DFT results

When orthorhombic zirconium rhenium boride ZrRe2B3 (Cmcm) is calculated with r2SCAN, the V/N is 10.9 Å³ per atom.